Computed values

We ran PBEsol on SnGeO4 (I-4m2, tetragonal) (P = 10 GPa) (remark: without LO-TO splitting) and found that its highest phonon wavenumber at q = 0 (without LO–TO splitting) is 848 1/cm.
We ran AM05 on SnIn (P4/mmm, tetragonal) (remark: doubtful) and found that its mean Fermi velocity ⟨vF⟩ is 11.51 10⁵ m/s.
When MoN2 (molybdenum dinitride) (P-6m2, hexagonal) is calculated with HSE06, the theoretical minimum direct band gap is 1.879 eV.
We ran HSE06 on Ti4ZrN4 (I4/m) (-1.5% biaxial strain in the (001) plane) and found that its theoretical energy gap is 0.00 eV.
When Ni2AlSi2 (P-3m1) is calculated with OFR2, the average DOS within approximately ±0.2 eV of the Fermi level is 0.259 states/eV per atom.
We ran r2SCAN on AlGaPd2Cd4 (P-6m2, hexagonal) and found that its density ρ is 8.560 g/cm3, its average distance from each atom to its closest neighbor is 2.709 angstrom, its a is 4.397 angstrom, its cell length c is 8.797 angstrom and its avg. NN distance at the Cd site (11 neighbors) is 2.936 angstrom.
When Sc3Ir2Cu (P4/mmm) is calculated with HISS, the lowest optical-branch frequency at the BZ center (negative for an imaginary mode) is 87.23 1/cm.
When Ti2HfMg3N6 (C2/m, monoclinic) is calculated with RS-DDH, the theoretical energy gap is 1.42 eV.